First-principles data

## wurtzite zinc oxide, osmium-on-zinc substitution, lowest-energy configuration for each charge state
HSE06 results
remark: the spin is unsure; a charge isn't stable at this strain; not checked against measurements
change in formation energy at a hydrostatic volume change of +1.5% (charge +1, Fermi level at the valence band top): -124 meV